DFT results

Zr3V2C5 [R-3m], neutral Zr vacancy (site 1 of 2), 40-atom cell / WC / density of states within about 0.4 eV of the Fermi level: 0.397 states/eV per atom
Ni5GaSe2, neutral Se vacancy in a sheet, 32-atom cell / HSE06 hybrid DFT (remark: doubtful) / work function: 5.20 eV
Ga$_2$Ge$_2$O$_7$ (0 1 0) surface [C2/m], 4.3 Å film / HSE06 hybrid DFT / mean distance to the nearest neighbour: 1.788 Å / distance between the film's outermost nuclei: 3.046 Å / shortest distance between two atoms: 1.730 Å
lanthanum iridium boride LaIr$_4$B$_4$ [P4$_2$/n], (0 0 1)-oriented surface, 5.9 Å film / r2SCAN+SOC (remark: doubtful: it includes the strain energy of another functional's geometry) / surface energy: 2.13 J/m²
zirconium silicide ZrSi$_2$ [C2/c], W-for-Zr substitution, 1 in 10 / DFT (PBEsol) / substitution energy: 2.68 eV
Hf$_2$TaSSe$_5$, 2D form / r2SCAN meta-GGA / lattice constant a: 3.651 Å / lattice constant b: 19.05 Å / height between the outermost atoms: 3.218 Å
calcium scandium selenide CaSc$_4$Se$_5$ [C2/m] / r2SCAN meta-GGA / lattice constant a: 13.03 Å / lattice constant b: 3.917 Å / lattice constant c: 9.606 Å
Cu$_6$BiAsTe$_8$ [Amm2] / mBEEF / density of states within about 0.4 eV of the Fermi level: 0.463 states/eV per atom